Computed values

At the Boltzmann equation in PET-MAD, on a structure that the potential relaxed and DFT didn't level, CdAu2SnO4 (space group No. 10) (temperature: 300) shows a mean lattice thermal conductivity at 300 K by the Boltzmann equation in a learned potential of 10.61 W/(m K), a lattice thermal conductivity in its best direction at 300 K by the Boltzmann equation in a learned potential of 16.27 W/(m K), a lattice thermal conductivity in its worst direction at 300 K by the Boltzmann equation in a learned potential of 6.82 W/(m K), a ratio of the best direction's lattice thermal conductivity to the worst's at 300 K by the Boltzmann equation in a learned potential of 2.39, a mean lattice thermal conductivity with one isotope of each element at 300 K by the Boltzmann equation in a learned potential of 10.72 W/(m K) and a mean width of the phonons, as a share of their frequency, at 300 K by the Boltzmann equation in a learned potential of 1.56 %. At the Boltzmann equation in PET-MAD, on a structure that the potential relaxed and DFT didn't level, BaPbHf2B4O12 (space group No. 2) (temperature: 300) shows a mean lattice thermal conductivity at 300 K by the Boltzmann equation in a learned potential of 1.30 W/(m K), a lattice thermal conductivity in its best direction at 300 K by the Boltzmann equation in a learned potential of 1.61 W/(m K), a lattice thermal conductivity in its worst direction at 300 K by the Boltzmann equation in a learned potential of 0.84 W/(m K), a ratio of the best direction's lattice thermal conductivity to the worst's at 300 K by the Boltzmann equation in a learned potential of 1.91, a mean lattice thermal conductivity with one isotope of each element at 300 K by the Boltzmann equation in a learned potential of 1.31 W/(m K) and a mean width of the phonons, as a share of their frequency, at 300 K by the Boltzmann equation in a learned potential of 5.42 %.